Simulation summary

LC-ωPBE-D3(BJ)/SMD//B3LYP-D4 gives HF-mediated Si–N bond breaking with H3O⁺ participation in the Si(NH2)3-NHSi(OH)3 cluster model of SiN_x in aqueous media (extra explicit H2O: 3, etchant: 1 mol/L, preassociated, mechanism: associative) (remark: this method missed its lab check) a Gibbs energy of the eighth transition state relative to the separated reactants (Si-N breaks, 25 °C) of -106.0 kJ/mol and a Gibbs free energy of the product complex relative to the separated reactants at 25 °C of -192.4 kJ mol⁻¹.
ωB97M-V/SMD//B3LYP-D4 gives the silicon nitride wet-etch step in which water, aided by H3PO4, cleaves the Si-N bond of the model cluster Si(NH2)2(OH)-NHSiH3 in aqueous solution (1 M etchant, 3 more waters treated explicitly, associative channel) (remark: this method missed its lab check) a Gibbs energy of the eighth transition state relative to the separated reactants (Si-N breaks, 25 °C) of -19.4 kJ/mol and a Gibbs free energy of the product complex relative to the separated reactants at 25 °C of -41.5 kJ mol⁻¹.